DFT results

r²SCAN predicts that Sn3Pt2NiLa3 (P-62m, No. 189) has a mean Bader basin volume V_Bader of La of 21.4 Å³, a mean Bader basin volume V_Bader of Ni of 16.6 Å³, a mean Bader basin volume V_Bader of Pt of 27.4 Å³ and a mean Bader basin volume V_Bader of Sn of 25.0 Å³. r²SCAN gives Ba6IrPt2 (R-3) a mean Bader basin volume V_Bader of Ba of 43.9 Å³, a mean Bader basin volume V_Bader of Ir of 45.9 Å³ and a mean Bader basin volume V_Bader of Pt of 43.7 Å³. r²SCAN predicts that Mn2LaGeC (Cmcm, No. 63) has a mean Bader basin volume V_Bader of La of 20.1 Å³, a mean Bader basin volume V_Bader of Mn of 13.4 Å³, a mean Bader basin volume V_Bader of Ge of 22.1 Å³ and a mean Bader basin volume V_Bader of C of 15.2 Å³. r²SCAN predicts that PtIrCa2N (P4/mmm, No. 123) has a mean Bader basin volume V_Bader of Ca of 12.6 Å³, a mean Bader basin volume V_Bader of Ir of 23.6 Å³, a mean Bader basin volume V_Bader of Pt of 32.4 Å³ and a mean Bader basin volume V_Bader of N of 11.5 Å³. r²SCAN predicts that Ca2Ir2Sb (C2/c) has a mean Bader basin volume V_Bader of Ca of 13.7 Å³, a mean Bader basin volume V_Bader of Ir of 28.1 Å³ and a mean Bader basin volume V_Bader of Sb of 26.7 Å³. r²SCAN+rVV10 predicts that Ta2TiS6 (C2/m, No. 12) has a mean Bader basin volume V_Bader of Ti of 8.8 Å³, a mean Bader basin volume V_Bader of Ta of 12.0 Å³ and a mean Bader basin volume V_Bader of S of 24.3 Å³. r²SCAN predicts that Tl3Ba7O2 (Cmmm, No. 65) has a mean Bader basin volume V_Bader of Ba of 30.2 Å³, a mean Bader basin volume V_Bader of Tl of 51.7 Å³ and a mean Bader basin volume V_Bader of O of 16.6 Å³. r²SCAN gives Au3Ag4 (C2/m, No. 12) a mean Bader basin volume V_Bader of Ag of 16.7 Å³ and a mean Bader basin volume V_Bader of Au of 19.2 Å³. r²SCAN gives NpAlBa2S6 (Fm-3m, No. 225) a mean Bader basin volume V_Bader of Ba of 27.2 Å³, a mean Bader basin volume V_Bader of Al of 4.5 Å³, a mean Bader basin volume V_Bader of Np of 17.4 Å³ and a mean Bader basin volume V_Bader of S of 28.0 Å³. r²SCAN predicts that AlMgCa3 (Pm-3m, No. 221) has a mean Bader basin volume V_Bader of Ca of 18.6 Å³, a mean Bader basin volume V_Bader of Mg of 45.3 Å³ and a mean Bader basin volume V_Bader of Al of 55.5 Å³. r²SCAN+rVV10 gives NbRb2I5Br (I4mm, No. 107) a mean Bader basin volume V_Bader of Rb of 30.8 Å³, a mean Bader basin volume V_Bader of Nb of 14.8 Å³, a mean Bader basin volume V_Bader of I of 48.0 Å³ and a mean Bader basin volume V_Bader of Br of 38.7 Å³. r²SCAN+rVV10 gives Bi2La6AsSe3 (C2/m, No. 12) a mean Bader basin volume V_Bader of La of 24.1 Å³, a mean Bader basin volume V_Bader of Bi of 43.6 Å³, a mean Bader basin volume V_Bader of As of 36.5 Å³ and a mean Bader basin volume V_Bader of Se of 34.7 Å³. r²SCAN predicts that Ag3As (Pm-3m) has a mean Bader basin volume V_Bader of Ag of 16.9 Å³ and a mean Bader basin volume V_Bader of As of 19.7 Å³. r²SCAN predicts that BiCo2Ti2Sb (Pm, No. 6) has a mean Bader basin volume V_Bader of Ti of 11.1 Å³, a mean Bader basin volume V_Bader of Co of 15.7 Å³, a mean Bader basin volume V_Bader of Bi of 25.8 Å³ and a mean Bader basin volume V_Bader of Sb of 24.2 Å³. r²SCAN predicts that YbB2C (P42/mbc, No. 135) has a mean Bader basin volume V_Bader of Yb of 13.4 Å³, a mean Bader basin volume V_Bader of B of 7.3 Å³ and a mean Bader basin volume V_Bader of C of 13.8 Å³. r²SCAN gives Cs2NaCaF6 (Fm-3m) a mean Bader basin volume V_Bader of Cs of 33.0 Å³, a mean Bader basin volume V_Bader of Na of 7.8 Å³, a mean Bader basin volume V_Bader of Ca of 11.3 Å³ and a mean Bader basin volume V_Bader of F of 16.5 Å³. r²SCAN+rVV10 gives In2LiGeBr5 (Cmc21, No. 36) a mean Bader basin volume V_Bader of Li of 3.8 Å³, a mean Bader basin volume V_Bader of In of 29.5 Å³, a mean Bader basin volume V_Bader of Ge of 18.2 Å³ and a mean Bader basin volume V_Bader of Br of 36.7 Å³. r²SCAN+rVV10 predicts that K4AuICl2 (P2/m) has a mean Bader basin volume V_Bader of K of 21.9 Å³, a mean Bader basin volume V_Bader of Au of 51.2 Å³, a mean Bader basin volume V_Bader of I of 56.7 Å³ and a mean Bader basin volume V_Bader of Cl of 40.6 Å³. r²SCAN gives Y2AgAl (Fm-3m) a mean Bader basin volume V_Bader of Y of 17.5 Å³, a mean Bader basin volume V_Bader of Ag of 29.3 Å³ and a mean Bader basin volume V_Bader of Al of 32.2 Å³. r²SCAN gives SnGa2In5 (P-1, No. 2) a mean Bader basin volume V_Bader of In of 25.4 Å³, a mean Bader basin volume V_Bader of Ga of 21.7 Å³ and a mean Bader basin volume V_Bader of Sn of 29.2 Å³. r²SCAN gives PdIrNbTa (Pmmm, No. 47) a mean Bader basin volume V_Bader of Ta of 13.8 Å³, a mean Bader basin volume V_Bader of Nb of 13.3 Å³, a mean Bader basin volume V_Bader of Ir of 19.9 Å³ and a mean Bader basin volume V_Bader of Pd of 16.6 Å³. r²SCAN gives Au2Ta3 (I4/mmm, No. 139) a mean Bader basin volume V_Bader of Ta of 16.2 Å³ and a mean Bader basin volume V_Bader of Au of 19.5 Å³. r²SCAN+rVV10 gives AlY3C3 (Pmma, No. 51) a mean Bader basin volume V_Bader of Y of 16.0 Å³, a mean Bader basin volume V_Bader of Al of 26.4 Å³ and a mean Bader basin volume V_Bader of C of 16.8 Å³. r²SCAN gives Ga2MnSrGe (P4/mmm, No. 123) a mean Bader basin volume V_Bader of Sr of 19.6 Å³, a mean Bader basin volume V_Bader of Mn of 13.3 Å³, a mean Bader basin volume V_Bader of Ga of 22.9 Å³ and a mean Bader basin volume V_Bader of Ge of 26.5 Å³. r²SCAN gives PdGe14Si17 (Pm, No. 6) a mean Bader basin volume V_Bader of Pd of 24.3 Å³, a mean Bader basin volume V_Bader of Ge of 22.6 Å³ and a mean Bader basin volume V_Bader of Si of 19.7 Å³. r²SCAN+rVV10 gives K3Na2SiP3 (Cmce) a mean Bader basin volume V_Bader of K of 23.6 Å³, a mean Bader basin volume V_Bader of Na of 9.6 Å³, a mean Bader basin volume V_Bader of Si of 11.1 Å³ and a mean Bader basin volume V_Bader of P of 42.1 Å³. r²SCAN predicts that IrRh5Cr6 (Immm, No. 71) has a mean Bader basin volume V_Bader of Cr of 10.3 Å³, a mean Bader basin volume V_Bader of Rh of 16.6 Å³ and a mean Bader basin volume V_Bader of Ir of 18.6 Å³. r²SCAN+rVV10 predicts that La5CaSe6 (C2/m, No. 12) has a mean Bader basin volume V_Bader of Ca of 13.9 Å³, a mean Bader basin volume V_Bader of La of 23.5 Å³ and a mean Bader basin volume V_Bader of Se of 33.5 Å³. r²SCAN predicts that Sr4CaGe3 (I4/mcm) has a mean Bader basin volume V_Bader of Sr of 23.6 Å³, a mean Bader basin volume V_Bader of Ca of 16.8 Å³ and a mean Bader basin volume V_Bader of Ge of 47.9 Å³. r²SCAN predicts that Sn2Pt2NbY (Pmn21, No. 31) has a mean Bader basin volume V_Bader of Y of 15.2 Å³, a mean Bader basin volume V_Bader of Nb of 15.7 Å³, a mean Bader basin volume V_Bader of Pt of 26.8 Å³ and a mean Bader basin volume V_Bader of Sn of 23.7 Å³. r²SCAN gives PtPd2Mg (Fm-3m, No. 225) a mean Bader basin volume V_Bader of Mg of 5.4 Å³, a mean Bader basin volume V_Bader of Pd of 18.4 Å³ and a mean Bader basin volume V_Bader of Pt of 19.5 Å³. r²SCAN gives ordered In0.2Ga0.6Al0.2 (C2/m, No. 12) a mean Bader basin volume V_Bader of In of 24.5 Å³, a mean Bader basin volume V_Bader of Ga of 20.7 Å³ and a mean Bader basin volume V_Bader of Al of 14.3 Å³.